Calculated properties

SrCa₃Zn₂N₄ (Amm2, #38) was studied in HSE06@PBE, where its theoretical minimum vertical band gap equals 1.826 eV. In the lab, unstrained CaTiO3 (orthorhombic perovskite, Pnma) shows a smallest direct gap of 3.5 eV (Gamma-Gamma, approximate). CaTiO₃ (P4mm, #99) (in the unit cell of SrTiO₃) was studied in HSE06+D3(BJ), where its theoretical minimum vertical band gap equals 4.246 eV. Al₃AsSb₂ (P3m1, #156) was studied in PBEsol0, where its theoretical minimum vertical band gap equals 1.653 eV. Ga2S2Se (Imm2) (-1.2% biaxial strain in the (100) plane) was studied in GW (G0W0@PBE), where its theoretical minimum vertical band gap equals 1.778 eV.